First-principles data

Calculations on an ordered monolayer of the thiol C11H24S (R-SH → RS* + H*, R = undecyl, H* on a surface anion) on clean anatase TiO₂(101) surface (5.17 molecules per nm², 2 per cell) with rev-vdW-DF2 (remark: this kind of calculation missed its lab check; such tilts were far too large; protons moved, so the layer isn't quite the equation's product) yield a mean tilt of the tails from the surface normal of 31 degrees.

With hybrid DFT (HSE06), we obtain for an O vacancy near the interface of amorphous Al2O3 on amorphous SiO2 (4.1 Å into the amorphous Al2O3 from interface 2, at a site bonded to 3 Al) (remark: one site in one model; a metastable level; includes a wider rearrangement of the stack; the carrier is trapped on other atoms nearby; this method missed its lab check) a transition level above valence band of amorphous Al2O3 (+1/0) of 4.06 eV, a transition level below conduction band of amorphous Al2O3 (+1/0) of 1.37 eV, a transition level above valence band of amorphous SiO2 (+1/0) of 4.55 eV and a transition level below conduction band of amorphous SiO2 (+1/0) of 2.92 eV.

With HSE06 on r²SCAN geometries, we obtain for an O atom (bonded to 1 Ga and 3 Zn; 3.14 Å from the defect) at an O vacancy holding one H (charge +1; as H on metal; the missing O was bonded to 1 In, 1 Ga and 1 Zn; nearest metals Zn at 1.9 Å, In at 2.1 Å, Ga at 2.7 Å, Zn at 3.4 Å and Zn at 3.4 Å) in InGaZnO₄ in a low-density amorphous state at 5.53 g/cm³ (remark: such values missed their lab check; a learned potential made the glass; includes a lasting rearrangement of the glass) a quadrupole coupling C_Q of ¹⁷O of -3.00 MHz.

Calculations on SiH3OC(CH3)(CHC(CH3)(O)) adsorbed on Sc/Si-terminated ScSi(010) (axes c < a < b) with optB88-vdW//rev-vdW-DF2 (remark: the same calculation in rev-vdW-DF2 missed its lab check on binding energies; the program warned about an electronic state; a lower, chelated state may have been missed) yield a harmonic free energy of adsorption at 10 Pa (200 °C) of -2.13 eV, a harmonic free energy of adsorption at 10 Pa (300 °C) of -1.81 eV and a harmonic free energy of adsorption at 10 Pa (400 °C) of -1.48 eV.